DFT results

When a free-standing (211) film of 5 cation layers cut from antipolar orthorhombic (Pbca) Hf0.5Zr0.5O2 (indexed on a 10.0 × 5.2 × 5.1 Å cell, Hf and Zr in alternate planes, with 4 H2O taken up on each face per 90 Å² cell) is calculated with r2SCAN+rVV10 (remark: not checked against measurements; sensitive to the arrangement of H), the mean d(cation–OH) for OH bonded to 2 cations on the face with lower E_vac is 2.20 Å, the mean q_Bader of OH bound to 2 cations (face with lower E_vac) is -0.70 e, the mean d(cation–H2O) for H2O bonded to 1 cation on the face with lower E_vac is 2.29 Å and the ⟨q_Bader⟩ for H2O coordinated by 1 cation on the lower-E_vac surface is 0.02 e.